Computed values

Within rev-vdW-DF2//r2SCAN+rVV10, the ligand transfer F* + SiI4 → I* + SiFI3, which hands I to a top La atom (originally bonded to 9 F) on LaF3(0001) (1.33 nm² cell) (remark: not checked against measurements) is found to have an adsorption energy before reaction (negative if bound) of -0.61 eV. Within r2SCAN on r2SCAN+rVV10 geometries, a surface Hf atom (bonded to 6 O, and to Cl of the adsorbate; 1.1 Å below the adsorbate-free surface's top heavy atom) beside the adsorbed product of the step O-H* + AlCl3 → O-AlCl2* + HCl on HfO$_2$(001) (monoclinic, hydroxylated, bridging OH at 7.6 nm⁻²) (coverage 0.95 per nm²) (remark: the product may have lower forms) is found to have a Bader charge of Hf (ground state) of 2.63 e and a Bader charge of Hf (with the core hole, counting its charge) of 2.76 e. Within r2SCAN+rVV10, the reaction Si-H* + Co(iPr-amd)2 → Si-Co(iPr-amd)* + HiPr-amd (ligand exchange on a hydrogen-ended surface; iPr-amd = N,N'-diisopropylacetamidinato) on Si(100)-(2×1), with one H on each dimer atom (1.18 nm² cell) (remark: not checked against measurements) is found to have an overall barrier (largest rise from any state to a later one, desorption included) of 1.57 eV. A Ga atom (bonded to 4 O; 3.02 Å from the defect) at an O vacancy holding one H (charge +1; as H on metal; the missing O was bonded to 2 In and 1 Ga; nearest metals Ga at 1.7 Å, In at 2.2 Å, In at 2.3 Å, Ga at 3.0 Å and Zn at 3.1 Å) in underdense amorphous InGaZnO$_4$ of density 4.75 g/cm³ was studied in r2SCAN (remark: such values missed their lab check; a learned potential made the glass), where its quadrupole coupling C_Q of ⁷¹Ga equals 15.7 MHz and its field-gradient asymmetry η equals 0.78. Within RPBE, diffusion of the pair of substitutional Si and a vacancy on Ru sites along the Σ5 (210)[001] symmetric tilt grain boundary in CsCl-type RuAl (remark: not checked against measurements; a path might leave an antisite behind) is found to have a migration barrier (along [1-20]) of 5.12 eV, a migration barrier in the easiest direction minus the bulk's of -0.16 eV and a migration barrier in the easiest direction minus the bulk's, plus the segregation energy of -2.90 eV. Within CCSD(T)//ωB97X-D3(BJ), the gas-phase EI fragmentation NbFCl$_4$ + e⁻ → [NbFCl$_3$]⁺ + Cl + 2e⁻ (remark: not checked against measurements; some of this molecule's thresholds have a large triples correction) is found to have a thermochemical threshold energy at 0 K of 10.93 eV. An O atom (bonded to 3 Ti at 1.99 to 2.36 Å and 1 Hf at 2.10 Å; 2.2 Å from the defect's centre; 1.2 Å outside the electrode's outer plane that the polarization points towards) at interstitial F (2.4 Å into the orthorhombic Hf0.5Zr0.5O2 from the electrode's outer plane that the polarization points towards) in a stack of TiN(111)/o-Hf$_{0.5}$Zr$_{0.5}$O$_2$/TiN(111) capacitor with 5.6 excess O atoms/nm² was studied in PBEsol ΔSCF on r2SCAN geometries (remark: atoms' shifts narrowly missed their lab check; one small model of the interface; the oxide has a head-to-head domain wall; the oxide's binding energies are probably too high), where its core-level O 1s binding energy (from the Fermi level, calibrated to one measured line) equals 531.26 eV. an N vacancy with added H near the interface of Al2SiO5 on GaN(0001) (0.8 Å into the GaN from interface 2, the N face, (000-1), of GaN against Al2SiO5) was studied in r2SCAN (remark: one site in one model; one charge is only metastable; the passivant doesn't stay bonded at the defect; includes a wider rearrangement of the stack; its depth differs with its charge; the same calculation in HSE06 missed its lab check), where its transition level above valence band of GaN (+2/+1) equals 2.40 eV. Within binary-encounter-Bethe (BEB) theory on G0W0 levels//ωB97X-D3(BJ), gaseous MoCl5(AsH3) (name: (arsine)pentachloromolybdenum) (remark: not checked against measurements) is found to have an electron-impact ionization rate coefficient (Maxwellian electrons, kT = 2 eV) of 7e-16 m³/s, an electron-impact ionization rate coefficient (Maxwellian electrons, kT = 3 eV) of 6.2e-15 m³/s, an electron-impact ionization rate coefficient (Maxwellian electrons, kT = 5 eV) of 4.1e-14 m³/s and an electron-impact ionization rate coefficient (Maxwellian electrons, kT = 10 eV) of 2.1e-13 m³/s. cubic cobalt disilicide [Fm-3m, #225] (fluorite-type structure, in tension along [211], other stresses relaxed) was studied in r2SCAN (remark: past the first instability in r2SCAN), where its volume change (at 10% tensile strain) equals 3.5 %, its volume change (at 11.2% tensile strain) equals 3.9 %, its volume change (at 11.9% tensile strain) equals 4.0 %, its volume change (at 12.5% tensile strain) equals 4.2 %, its volume change (at 13.8% tensile strain) equals 4.8 % and its volume change (at 15% tensile strain) equals 5.5 %. Mn at the Ir(111)/bilayer graphene coincidence interface (substituting on the most compressed Ir site, one solute atom per 0.83 nm², matched at 13:16 surface cells, rotated by 13.9°, graphene strained by -0.5% and -0.5%) was studied in r2SCAN+rVV10 (remark: not checked against measurements; an idealized interface, with no sites tried inside the graphene), where its segregation energy from a substitutional site in bulk Ir (negative if bound) equals -0.36 eV. thermal ALD of HfSi on Si-terminated HfSi(210) (axes b < c < a) from Hf(CH3O)(MeCp)2(CH3), then SiH3CH3 (doses: 10 Pa for 2 s then 100 Pa for 10 s, with 5 s purges) was studied in a mean-field microkinetic model on rev-vdW-DF2 (worse than guessing on published processes) (remark: this model missed its lab check; the model has no sink for the precursor's carbon, so any that stays limits growth; no growth of HfSi, with solid SiC favoured; that may be false, as this functional puts deposition too far uphill), where its net Hf growth per cycle (100 °C) equals 0.00 atoms/nm², its net Si growth per cycle (100 °C) equals 0.00 atoms/nm², its net Hf growth per cycle (200 °C) equals 0.00 atoms/nm², its net Si growth per cycle (200 °C) equals 0.00 atoms/nm², its net Hf growth per cycle (300 °C) equals 0.00 atoms/nm² and its net Si growth per cycle (300 °C) equals 0.00 atoms/nm². Within r2SCAN, cubic beryllium telluride [F-43m, #216] (in shear on (111) along [1-10], other stresses relaxed) is found to have a strain normal to the plane (at 38.5% shear strain) of 1.5 % and a strain normal to the plane (at 40.2% shear strain) of 2.1 %. The band of the bend of OH bonded to Si (mixed with the Si-O stretch of OH bonded to Si; motion of the slab's own bonds; 3 modes per cell) at the reacting site before the step O-H* + Hf(OiPr)4 → O-Hf(OiPr)3* + iPrOH on hydroxylated α-cristobalite SiO$_2$(101) (single silanols, 4.9 OH/nm²) (1.6 nm² cell) was studied in PBEsol (remark: such values missed their lab check in r2SCAN+rVV10), where its harmonic wavenumber (intensity-weighted mean) equals 992 cm-1. Within RPBE, a gold adatom on platinum (100) (remark: the same calculation in r2SCAN+rVV10 missed its lab check on metal adatoms) is found to have an adsorption energy from the free atom (negative if bound) of -2.805 eV. Within r2SCAN, vacancy-mediated Bi diffusion in hexagonal titanium carbosilicide [P6$_3$/mmc, #194] (on Si's site, paired with a vacancy of Si) (remark: not checked against measurements) is found to have a solute-vacancy binding energy (positive if they attract) of 0.11 eV. Within harmonic transition-state theory on rev-vdW-DF2, the bond-breaking step CH$_2$C(CH)N* → CH$_2$CN* + CH* on η2-CuAl(001) (b < c < a) terminated in Al/Cu (remark: this method missed its lab check on barriers; the surface itself rearranges) is found to have a log10 of the forward rate constant in s⁻¹ (200 °C) of -0.6, a log10 of the forward rate constant in s⁻¹ (300 °C) of 1.9 and a log10 of the forward rate constant in s⁻¹ (400 °C) of 3.7. the gas-phase reaction MoO$_2$Br$_2$ + CH$_3$SH → MoO$_2$(CH$_3$S)Br + HBr was studied in PBE0-D3(BJ)//ωB97X-D3(BJ) (remark: the same calculation in ωB97M-V missed its lab check on transition metals' reaction enthalpies), where its reaction enthalpy at 298 K equals 20.1 kJ/mol. Within LAK on r2SCAN geometries, a Ga atom (bonded to 4 O; to 5 O without the defect; 3.34 Å from the defect) at interstitial H (charge -1; as a hydroxyl; nearest metals Ga at 2.3 Å, Ga at 2.6 Å, In at 2.7 Å, Ga at 2.8 Å and Ga at 3.1 Å) in amorphous In-Ga mixed oxide with a molar In-to-Ga ratio of 1:5 (remark: such values missed their lab check; a learned potential made the glass; metals trap two of the electrons, and in HSE06 such forms are almost never as stable as charge +1) is found to have a quadrupole coupling C_Q of ⁷¹Ga of 26.0 MHz. the reaction CH2NC* → CH2* + CN* on Si/Ti-terminated C54-TiSi2(131) (axes a < b < c) was studied in rev-vdW-DF2 (remark: not checked against measurements), where its reaction energy (each species adsorbed separately) equals -0.79 eV. an isolated Fe atom on a single MoSe$_2$ layer was studied in r2SCAN+rVV10 (remark: this method missed its lab check on metal adatoms), where its adsorption energy from the free atom (negative if bound) equals -1.659 eV. Within RPBE, diffusion of Ru within the plane of the Σ3 (111)/[1-10] symmetric tilt GB of FCC Rh (remark: the same calculation in r2SCAN missed its lab check) is found to have an activation energy including any defect formation (along [1-10]) of 3.29 eV and an activation energy including any defect formation (along [11-2]) of 3.29 eV. Within r2SCAN with semicore states, an O atom (bonded to 3 Ga at 1.85 to 1.95 Å) in amorphous Ga-Zn mixed oxide with a molar Ga-to-Zn ratio of 5:1 (defect-free, quenched sample 5) (remark: such values missed their lab check; a learned potential made the glass) is found to have a quadrupole coupling C_Q of ¹⁷O of 6.63 MHz. gas-phase protolytic ligand exchange between TiF$_4$ and CH$_3$C(O)OH forming Ti(CH$_3$C(O)O)F$_3$ and HF was studied in ωB97X-D3(BJ), where its reaction entropy at 298 K and 1 bar equals -13.8 J/(mol K) and its zero-point contribution to the reaction enthalpy equals -8.0 kJ/mol.